LiSc2BiO6 (space group R3), (0001)-plane biaxial strain: -2.25%, cell clamped out of plane by hybrid DFT (HSE06) => theoretical smallest direct gap 4.223 eV, mean in-plane stress, positive in tension -8.535 GPa
ZnSb2O6 (space group P-31m) by DFT (PBEsol) => shear modulus (Hill average) 54.10 GPa, Young's modulus (Hill average) 143.4 GPa, elastic constant C11 288.4 GPa, elastic constant C12 145.8 GPa, elastic constant C13 75.04 GPa, elastic constant C33 156.8 GPa
D024 TiPt3 (space group P63/mmc), +1.5% biaxial strain in the (10-10) plane by DFT (PBEsol) => density of states within about 0.4 eV of the Fermi level 0.556 states/eV per atom, energy relative to the unstrained cell 9.066 meV/atom, mean in-plane stress, positive in tension 6.590 GPa
Ga2Si2Se7 (space group C2/m) by DFT (r2SCAN) => formation energy -0.30 eV/atom
C8H8BrNSe2 (space group P2_1) by MACE-MPA-0 (machine-learned potential) (remark: doubtful: it includes the strain energy of another functional's geometry) => formation energy -0.06 eV/atom
In6N5As (space group P31m) by vdW-DF-cx (remark: doubtful: it includes the strain energy of another functional's geometry) => formation energy -0.12 eV/atom
MgCd2Zn3S6 (space group P3m1), +2% biaxial strain in the (11-20) plane by DFT (PBEsol) => mean electron effective mass 0.16 m_e
InAlS2Se (space group Cmc2_1), (010) plane strained biaxially by +3% by DFT (LDA) => theoretical band gap 1.13 eV
W4S7Te (space group P3m1) by GFN1-xTB (tight binding) => shear modulus (Hill average) 44.04 GPa, Young's modulus (Hill average) 108.9 GPa, elastic constant C11 216.2 GPa, elastic constant C12 27.81 GPa, elastic constant C13 17.85 GPa
GeCu2O4 (space group C2/c), -1% biaxial strain in the (110) plane by hybrid DFT (HSE06) => lattice constant a 5.560 Å, lattice constant c 9.787 Å, density 5.791 g/cm³, mean distance to the nearest neighbour 1.811 Å, shortest distance from Cu to its first shell of neighbours 1.931 Å, longest distance from Cu to its first shell of neighbours 1.950 Å
BaMoSbO6 (space group P-31c) by DFT (r2SCAN) => density 5.316 g/cm³, mean distance to the nearest neighbour 2.053 Å, lattice constant a 5.378 Å, lattice constant c 11.25 Å, mean distance from the Sb site to its 6 nearest neighbours 2.014 Å
AgInSeTe (space group R3m), (0001) plane strained biaxially by +1.2% by DFT (r2SCAN) => volume 31.7 Å³/atom
K2TlBr3 (space group Immm) by PET-OMat-S (machine-learned potential) => bulk modulus 14 GPa
LaPdCuZn (space group R3m), -1.5% biaxial strain in the (0001) plane, other dimensions held by r2SCAN+rVV10 => density of states within about 0.2 eV of the Fermi level 0.565 states/eV per atom, mean Fermi velocity 5.193 10⁵ m/s, energy relative to the unstrained cell 5.828 meV/atom, mean in-plane stress, positive in tension -3.268 GPa
KIrSe2 (space group P-3m1) by DFT (PBEsol) => mean electron effective mass 0.35 m_e
zircon-type HfSiO4, uniaxial [001] strain of +0.5% by MACE-MPA-0 (machine-learned potential) => energy relative to the unstrained cell 0.346 meV/atom, uniaxial stress, positive in tension 2.014 GPa
MoCr5AlGa (space group Pmm2), (001) plane strained biaxially by +2.4% by DFT (PBEsol) => density of states within about 0.2 eV of the Fermi level 0.676 states/eV per atom, energy relative to the unstrained cell 19.37 meV/atom, mean in-plane stress, positive in tension 10.33 GPa
Nb5Cd2 (space group I4/mmm) by DFT (r2SCAN) => density 8.632 g/cm³, mean distance to the nearest neighbour 2.849 Å, lattice constant a 3.387 Å, lattice constant c 23.12 Å, mean distance from the Cd site to its 14 nearest neighbours 3.178 Å
BaSn2Te3 (space group P-3m1), P3m1 ordering, 33% unlike pairs by GLLB-SC => hole mass (harmonic mean over directions) 0.238 m_e
NaLi2LuP2 (space group P-3m1) by DFT (r2SCAN) => volume 17.1 Å³/atom
Ti4ZrSiN2 (space group P-6m2) by BEEF-vdW => theoretical band gap 0.00 eV
C34H20F4O2 (space group P-1), at 1.5 GPa by r2SCAN+D3(BJ) (remark: without LO-TO splitting) => highest zone-center phonon frequency 3251 cm-1
BeZnGe2N4 (space group I-42m) by RPA@r2SCAN => energy relative to the I-4 order -4.152 meV/atom
NaHgTe (space group C2/m) by DFT (PBEsol) => lowest optical phonon at the zone centre (negative if imaginary) 29.74 cm⁻¹
C16H16N2Te4 (space group P-1) by rVV10 (remark: doubtful: the gap is so narrow that the bands may be inverted) => mean electron effective mass 0.79 m_e
TiCr2AlC2 (space group P6_3/mmc), shear strain of +1.12% between the [11-20] and [0001] directions by DFT (r2SCAN) => net magnetic moment 0.47 μB/atom
Sn2Te (space group P63/mmc) by TM (remark: doubtful: it relaxed to a cell whose proportions differ from the given one's by over 8%) => density of states within about 0.2 eV of the Fermi level 0.527 states/eV per atom
CsAg2AuS2 (space group C2/c), using the RbAg2AuS2 cell parameters by MS-B86bl => theoretical smallest direct gap 1.905 eV
C2H6Hg (space group P2_1/c), at 1.5 GPa by rev-vdW-DF2 => mean electron effective mass 0.84 m_e
Mg8Ag6AlSn (space group I4/mmm) by DFT (r2SCAN) (remark: doubtful: the k-mesh, or the interpolation on it, may be too coarse) => lattice constant a 4.707 Å, lattice constant c 27.18 Å
VCoSb (space group F-43m), UUDD spin arrangement by DFT (r2SCAN) => net magnetic moment 0.00 μB/atom; vs experiment: VCoSb (C1b, F-43m): saturation moment per atom 0.06 μB (annealed at 850 C, weak itinerant ferromagnet, static magnetization)
B6P5As (space group Cm) by PET-MAD-S 1.6 (machine-learned potential) => lowest optical phonon at the zone centre (negative if imaginary) 160.2 cm⁻¹